When the oxidation by aqueous H<sub>2</sub>O<sub>2</sub> of the Si–Si bond in silicon modeled as a Si(OH)<sub>3</sub>–SiH(SiH<sub>3</sub>)<sub>2</sub> cluster (3 further explicit waters, etchant at 1 mol/L, multistep oxidation) is calculated with PBE0-D3(BJ)/SMD//B3LYP-D4 (remark: this method missed its lab check), the maximum Gibbs energy rise from the reactants or any minimum to a later transition state at 25 °C is 88.0 kJ/mol and the log10 k (Eyring, per bond, k in s⁻¹, 25 °C, 1 M etchant) is -2.6.
We ran PBE0-D3(BJ)/SMD//B3LYP-D4 on the aqueous cleavage of the Si-Si bond of SiH(OSiH3)2-SiH3 (a cluster model of silicon's native oxide) by water (helped by H3PO4) (3 further explicit waters, etchant at 1 mol/L, associative path) (remark: this method missed its lab check) and found that its maximum Gibbs energy rise from the reactants or any minimum to a later transition state at 25 °C is 107.2 kJ/mol and its log10 k (Eyring, per bond, k in s⁻¹, 25 °C, 1 M etchant) is -6.0.
When the aqueous-phase Si-H cleavage reaction between HF and the SiH(SiH<sub>3</sub>)<sub>2</sub>-H cluster representing silicon (1 further explicit water, etchant at 1 mol/L, direct path with no adduct) is calculated with ωB97M-V/C-PCM//B3LYP-D4 (remark: this method missed its lab check), the maximum Gibbs energy rise from the reactants or any minimum to a later transition state at 25 °C is 163.9 kJ/mol and the log10 k (Eyring, per bond, k in s⁻¹, 25 °C, 1 M etchant) is -15.9.
We ran LC-ωPBE-D3(BJ)/SMD//B3LYP-D4 on the wet-etch step in which aqueous HF<sub>2</sub>⁻ breaks the Ti-O bond of the TiO<sub>2</sub> cluster model Ti(OH)F<sub>2</sub>-OTi(OH)<sub>3</sub> (3 further explicit waters, etchant at 1 mol/L, a path on which the metal first binds the new group) (remark: this method missed its lab check; the metal has fewer neighbors than in many solids, so may react far more easily than its film; the metal may hold too few waters; ωB97M-V's barriers on metals are below measured ones; forms with a further bridge, which can be much lower, were left out) and found that its maximum Gibbs energy rise from the reactants or any minimum to a later transition state at 25 °C is 59.6 kJ/mol and its log10 k (Eyring, per bond, k in s⁻¹, 25 °C, 1 M etchant) is 2.4.
We ran ωB97M-V/SMD//B3LYP-D4 on aq. HO<sub>2</sub>⁻ oxidation of SiH(SiH<sub>3</sub>)<sub>2</sub>-SiH<sub>3</sub> (Si-Si bond, Si cluster model) (4 further explicit waters, etchant at 1 mol/L, multistep oxidation) (remark: this method missed its lab check) and found that its maximum Gibbs energy rise from the reactants or any minimum to a later transition state at 25 °C is 51.4 kJ/mol, its log10 k (Eyring, per bond, k in s⁻¹, 25 °C, 1 M etchant) is 3.8 and its log_10 of the second-order transition-state theory rate constant per bond in M⁻¹ s⁻¹ (25 °C, dilute limit) is 3.8.
We ran r²SCAN-D4/SMD//B3LYP-D4 on the aqueous cleavage of the Si-C bond of Si(OH)3-CH3 (a cluster model of a low-k organosilicate) by OH⁻ (no further explicit waters, etchant at 1 mol/L, associative path) (remark: this method missed its lab check; B3LYP-D4 and ωB97M-V disagree, so the saddle may be misplaced; with so few waters the barrier may be far off) and found that its maximum Gibbs energy rise from the reactants or any minimum to a later transition state at 25 °C is 111.7 kJ/mol and its log10 k (Eyring, per bond, k in s⁻¹, 25 °C, 1 M etchant) is -6.8.
We ran DLPNO-CCSD(T)/CBS//B3LYP-D4 plus ωB97M-V/SMD solvation on the NH<sub>3</sub>-assisted H<sub>2</sub>O<sub>2</sub> oxidation of the Si-Si bond of the Si model cluster SiH<sub>2</sub>F-SiH<sub>3</sub> in aqueous solution (3 further explicit waters, etchant at 1 mol/L, its parts already together, an alternative to the lowest path found, multistep oxidation) (remark: this method missed its lab check) and found that its maximum Gibbs energy rise from the reactants or any minimum to a later transition state at 25 °C is 37.0 kJ/mol.
When the Si-Si bond-breaking attack of OH⁻(aq) on the SiH<sub>2</sub>(SiH<sub>3</sub>)-SiH<sub>3</sub> cluster model of silicon (4 further explicit waters, etchant at 1 mol/L, associative path) is calculated with r²SCAN-D4/SMD//B3LYP-D4 (remark: this method missed its lab check), the maximum Gibbs energy rise from the reactants or any minimum to a later transition state at 25 °C is 62.5 kJ/mol and the log10 k (Eyring, per bond, k in s⁻¹, 25 °C, 1 M etchant) is 1.8.
We ran PBE0-D3(BJ)/SMD//B3LYP-D4 on the aqueous oxidation of the Si-Ge bond of SiH2(GeH3)-GeH3 (a cluster model of SiGe) by HO2⁻ (6 further explicit waters, etchant at 1 mol/L, multistep oxidation) (remark: this method missed its lab check; ωB97M-V's barriers for Ge and SiGe are far above those from measured etch rates) and found that its maximum Gibbs energy rise from the reactants or any minimum to a later transition state at 25 °C is 52.7 kJ/mol and its log10 k (Eyring, per bond, k in s⁻¹, 25 °C, 1 M etchant) is 3.6.
We ran LC-ωPBE-D3(BJ)/SMD//B3LYP-D4 on the aqueous cleavage of the Ge-O bond of GeH2(GeH3)-OH (a cluster model of germanium) by acid hydrolysis with H3O⁺ (3 further explicit waters, etchant at 1 mol/L, associative path) (remark: this method missed its lab check; rough, as its top isn't a saddle) and found that its maximum Gibbs energy rise from the reactants or any minimum to a later transition state at 25 °C is 29.6 kJ/mol and its log10 k (Eyring, per bond, k in s⁻¹, 25 °C, 1 M etchant) is 7.6.
When the Si-Si cleavage reaction between F⁻(aq) and the SiH(SiH<sub>3</sub>)<sub>2</sub>-SiH<sub>3</sub> cluster model of silicon (6 further explicit waters, etchant at 1 mol/L, direct path with no adduct) is calculated with ωB97M-V/SMD//B3LYP-D4 (remark: this method missed its lab check), the maximum Gibbs energy rise from the reactants or any minimum to a later transition state at 25 °C is 114.4 kJ/mol, the log10 k (Eyring, per bond, k in s⁻¹, 25 °C, 1 M etchant) is -7.3 and the log_10 of the second-order transition-state theory rate constant per bond in M⁻¹ s⁻¹ (25 °C, dilute limit) is -7.3.
When the wet-etch step in which aqueous HF<sub>2</sub>⁻ breaks the W-O bond of the WO<sub>3</sub> cluster model WO<sub>2</sub>(OH)-OWO<sub>2</sub>OH (6 further explicit waters, etchant at 1 mol/L, an alternative to the lowest path found, a path on which the metal first binds the new group) is calculated with LC-ωPBE-D3(BJ)/SMD//B3LYP-D4 (remark: this method missed its lab check; the metal has fewer neighbors than in many solids, so may react far more easily than its film; the metal may hold too few waters; ωB97M-V's barriers on metals are below measured ones; forms with a further bridge, which can be much lower, were left out), the maximum Gibbs energy rise from the reactants or any minimum to a later transition state at 25 °C is 56.3 kJ/mol.
When the neutral hydrolysis of the B–O bond of the borosilicate glass model cluster B(OH)<sub>2</sub>–OSi(OH)<sub>3</sub> in water (2 further explicit waters, in pure water, associative path) is calculated with PBE0-D3(BJ)/SMD//B3LYP-D4 (remark: this method missed its lab check), the maximum Gibbs energy rise from the reactants or any minimum to a later transition state at 25 °C is 65.3 kJ/mol and the decadic logarithm of the Eyring–Polanyi rate per bond in s⁻¹ at 25 °C in neat water is 1.4.
When the water-induced splitting of the Si–N linkage of Si(OH)<sub>3</sub>-NHSiH<sub>3</sub> (a molecular model of silicon nitride) in aqueous media (6 further explicit waters, in pure water, associative path) is calculated with LC-ωPBE-D3(BJ)/SMD//B3LYP-D4 (remark: this method missed its lab check; ωB97M-V's Si-N barriers are far below those from measured etch rates), the maximum Gibbs energy rise from the reactants or any minimum to a later transition state at 25 °C is 70.9 kJ/mol and the decadic logarithm of the Eyring–Polanyi rate per bond in s⁻¹ at 25 °C in neat water is 0.4.
When W-N cleavage by F⁻(aq) in WO<sub>2</sub>(OH)-NHWO<sub>2</sub>OH (oxidized W nitride surface, cluster model) (3 further explicit waters, etchant at 1 mol/L, a path on which the metal first binds the new group) is calculated with PBE0-D3(BJ)/SMD//B3LYP-D4 (remark: this method missed its lab check; the metal has fewer neighbors than in many solids, so may react far more easily than its film; the metal may hold too few waters; ωB97M-V's barriers on metals are below measured ones; forms with a further bridge, which can be much lower, were left out), the maximum Gibbs energy rise from the reactants or any minimum to a later transition state at 25 °C is 15.8 kJ/mol and the log10 k (Eyring, per bond, k in s⁻¹, 25 °C, 1 M etchant) is 10.0.
When the aqueous cleavage of the Si-Sb bond of SiF3-SbH2 (a cluster model of antimony-doped silicon) by water (3 further explicit waters, in pure water, associative path) is calculated with ωB97M-V/SMD//B3LYP-D4 (remark: this method missed its lab check), the maximum Gibbs energy rise from the reactants or any minimum to a later transition state at 25 °C is 57.6 kJ/mol and the decadic logarithm of the Eyring–Polanyi rate per bond in s⁻¹ at 25 °C in neat water is 2.7.
We ran PBE0-D3(BJ)/SMD//B3LYP-D4 on the wet-etch step in which aqueous H<sub>2</sub>PO<sub>4</sub>⁻ breaks the Si-O bond of the SiO<sub>2</sub> cluster model Si(OSiH<sub>3</sub>)(OH)<sub>2</sub>-OH (3 further explicit waters, etchant at 1 mol/L, an alternative to the lowest path found, associative path) (remark: this method missed its lab check) and found that its maximum Gibbs energy rise from the reactants or any minimum to a later transition state at 25 °C is 43.2 kJ/mol.
When the cleavage by HF<sub>2</sub>⁻ with NH<sub>4</sub>⁺ of the Si–N bond of Si(OSiH<sub>3</sub>)(NH<sub>2</sub>)<sub>2</sub>–NHSiH<sub>3</sub>, a silicon oxynitride cluster, in aqueous medium (3 further explicit waters, etchant at 1 mol/L, its parts already together, an alternative to the lowest path found, associative path) is calculated with r²SCAN-D4/SMD//B3LYP-D4 (remark: this method missed its lab check; ωB97M-V's Si-N barriers are far below those from measured etch rates), the maximum Gibbs energy rise from the reactants or any minimum to a later transition state at 25 °C is 71.8 kJ/mol.
We ran r²SCAN-D4/SMD//B3LYP-D4 on the splitting of the Si–Si bond of the Si model cluster SiF<sub>3</sub>-SiF<sub>3</sub> on reaction with the HF<sub>2</sub>⁻ anion under aqueous conditions (3 further explicit waters, etchant at 1 mol/L, associative path) (remark: this method missed its lab check) and found that its maximum Gibbs energy rise from the reactants or any minimum to a later transition state at 25 °C is 50.2 kJ/mol and its log10 k (Eyring, per bond, k in s⁻¹, 25 °C, 1 M etchant) is 4.0.
We ran LC-ωPBE-D3(BJ)/SMD//B3LYP-D4 on Hf–N bond cleavage in Hf(OH)<sub>3</sub>-NHHf(OH)<sub>3</sub> (a cluster model of an oxidized hafnium nitride surface) by HF in aqueous solution (3 further explicit waters, etchant at 1 mol/L, a path on which the metal first binds the new group) (remark: this method missed its lab check; the metal has fewer neighbors than in many solids, so may react far more easily than its film; the metal may hold too few waters; ωB97M-V's barriers on metals are below measured ones; forms with a further bridge, which can be much lower, were left out) and found that its maximum Gibbs energy rise from the reactants or any minimum to a later transition state at 25 °C is 68.0 kJ/mol and its log10 k (Eyring, per bond, k in s⁻¹, 25 °C, 1 M etchant) is 0.9.
We ran ωB97M-V/SMD//B3LYP-D4 on wet-etch cleavage of the Si-O bond of Si(CF<sub>3</sub>)(OH)<sub>2</sub>-OSiH<sub>3</sub> by OH⁻ in water (cluster stand-in for a low-k film or silane monolayer) (3 further explicit waters, etchant at 1 mol/L, associative path) (remark: this method missed its lab check) and found that its maximum Gibbs energy rise from the reactants or any minimum to a later transition state at 25 °C is 48.1 kJ/mol and its log10 k (Eyring, per bond, k in s⁻¹, 25 °C, 1 M etchant) is 4.4.
When aq. HO<sub>2</sub>⁻ oxidation of SiHF<sub>2</sub>-SiH<sub>3</sub> (Si-Si bond, Si cluster model) (3 further explicit waters, etchant at 1 mol/L, a second alternative to the lowest path found, multistep oxidation) is calculated with ωB97M-V/C-PCM//B3LYP-D4 (remark: this method missed its lab check; rough, as a constrained structure stands in for a saddle), the maximum Gibbs energy rise from the reactants or any minimum to a later transition state at 25 °C is 39.9 kJ/mol.
We ran r²SCAN-D4/SMD//B3LYP-D4 on silicon–carbon bond scission by the NH<sub>2</sub>O⁻ ion in water for SiC or SiCO modeled as the cluster Si(OH)F<sub>2</sub>-CH<sub>2</sub>SiH<sub>3</sub> (3 further explicit waters, etchant at 1 mol/L, associative path) (remark: this method missed its lab check) and found that its Gibbs free energy barrier at 25 °C (largest rise from the reactants or any preceding minimum, including off-path minima) is 105.0 kJ/mol and its log10 k (Eyring, per bond, k in s⁻¹, 25 °C, 1 M etchant) is -5.6.
We ran ωB97M-V/C-PCM//B3LYP-D4 on the breaking of the germanium–silicon bond of GeH<sub>3</sub>-SiH<sub>3</sub>, a cluster mimicking SiGe, by the F⁻ anion with the NH<sub>4</sub>⁺ cation in water (3 further explicit waters, etchant at 1 mol/L, its parts already together, an alternative to the lowest path found, direct path with no adduct) (remark: this method missed its lab check; rough, as a constrained structure stands in for a saddle; ωB97M-V's barriers for Ge and SiGe are far above those from measured etch rates) and found that its maximum Gibbs energy rise from the reactants or any minimum to a later transition state at 25 °C is 176.1 kJ/mol.